Compound  Space group  Method  Remark  Enthalpy of mixing ΔH_mix from the Pm3̄m end members FeNi₃ and FePt₃ [meV per atom]
FeNiPt₂  P4/mmm  EAM (force field)  doubtful: the cell and its end members may not have kept one structure  -73.36